First-principles data

aluminum potassium sulfate (#148) by DFT-HSE06 -> theoretical bandgap 7.88 eV
Al2H3Rb2 (#51) by DFT-HSE06 -> theoretical bandgap 0.00 eV